First-principles data

[DFT (LDA)] InGaSeTe (P3m1), P incorporated on the Te sublattice (P_{Te}) (next to 3 In), 12.5% P (remark: doubtful): total magnetization of the cell = 0.239 μB, maximum spin magnetic moment on a single atom = 0.012 μB
[DFT (r2SCAN)] NaPt3B (P6/mmm), neutral vacant Na site (Va_{Na}) (14-fold site), 30-atom cell, from the pure elements: defect formation enthalpy ΔHf = 1.65 eV
[DFT (r2SCAN)] Hf2TiS6 (C2/m) (remark: doubtful: it includes the strain energy of another functional's geometry): enthalpy of formation = -1.71 eV per atom
[DFT-PBEsol] SnGe3Si12 (P1), neutral Cu interstitial, 32-atom cell: largest displacement of a host atom = 0.059 Å
[DFT (r2SCAN)] Hf3As2S3 (P-62m), neutral vacant As site (Va_{As}), 24-atom cell, from the pure elements: defect formation enthalpy ΔHf = 1.74 eV
[DFT (LDA)] SnSSe (P-3m1), atomically thin sheet, 3 layers (remark: doubtful): ionisation energy = 6.42 eV
[revPBE] Li2PbIn (P4/mmm), neutral vacant Pb site (Va_{Pb}), 32-atom cell: DOS near EF (about ±0.4 eV) = 0.339 states/eV per atom
[r2SCAN+rVV10] Na2ThF6 (P-62m), neutral Th-on-Na antisite, 27-atom cell, from the pure elements (remark: doubtful: it includes the strain energy of another functional's geometry): defect formation enthalpy ΔHf = 3.37 eV
[revPBE] (11-20) NiPt surface (R-3m), 6.7 Å film: E_surf = 2.11 J/m2
[DFT-PBE] Ca2HfZrTe6 (P21/c): enthalpy of formation = -1.08 eV per atom
[WC] L10 CuNi (P4/mmm) (remark: doubtful): DOS near EF (about ±0.4 eV) = 1.173 states/eV per atom, spin polarisation in the vicinity of the Fermi level = -16.68 %, maximum spin magnetic moment on a single atom = 0.146 μB
[PET-OMat-S (machine-learned potential)] Mn2FeCoNi12 (I4/mmm): B0 = 173 GPa
[DFT-PBEsol] (100) GaSb surface (I-4m2), 13.6 Å film: DOS near EF (about ±0.2 eV) = 0.439 states/eV per atom
[r2SCANh] MgZnO2 (P-4m2): computed max. energy gap near EF = 3.288 eV, computed electronic gap between occupied and empty levels = 3.288 eV; vs experiment: Mg0.5Zn0.5O (alloy): band gap = 4.5 eV (film)
[WC] MoS2, Re substituting for Mo in a sheet, 1 in 12: computed max. energy gap near EF = 1.537 eV, computed electronic gap between occupied and empty levels = 0.000 eV
[DFT (LDA)] (11-20) RhCu surface (P-6m2), 8.0 Å film: DOS near EF (about ±0.2 eV) = 1.362 states/eV per atom, maximum spin magnetic moment on a single atom = 0.000 μB
[DFT-PBE] Hf2Si2PI (P4mm): DOS near EF (about ±0.4 eV) = 0.284 states/eV per atom
[MACE-MPA-0 (machine-learned potential)] La3YTa2Nb2O16 (C2): enthalpy of formation = -3.35 eV per atom
[DFT-PBE] InGaAlP3 (Cm), neutral vacant Al site (Va_{Al}), 36-atom cell: average outward movement of the atoms coordinating the defect site = -0.091 Å, largest displacement of a host atom = 0.223 Å
[DFT-PBEsol] Sn2Si2Ge3C (R3m) (remark: doubtful: it includes the strain energy of another functional's geometry): enthalpy of mixing ΔH_mix from the R3m end members SnSiGe2 and SnSiC2 = 122.8 meV/atom
[DFT (LDA)] BaCr2As2 (I4/mmm), (101) surface, 7.6 Å film (remark: not the ground state; doubtful: it includes the strain energy of another functional's geometry): E_surf = 1.27 J/m2
[DFT-PBEsol] 1T-NiTe2 (P-3m1), (11-20) surface, 9.6 Å film: E_surf = 0.72 J/m2
[revPBE] TaVO5 (Pmn21), (100) surface, 3.8 Å film: ionisation energy = 6.56 eV
[DFT-PBEsol] LiMnAs (P4/nmm), Sn incorporated on the As sublattice (Sn_{As}), 12.5% Sn (remark: not the ground state): cell parameter a = 3.900 Å, cell parameter along the c axis = 6.182 Å, average distance from the impurity site to the 8 nearest atoms = 2.648 Å, relative change in volume per atom = 4.766 %